Calculated properties

vdW-DF2 gives ethanethiol on the clean Au(111) surface (molecularly adsorbed at 0.86 per nm²) (remark: the real surface's reconstruction is left out) a shortest bond from adsorbate S to surface Au of 2.80 Å.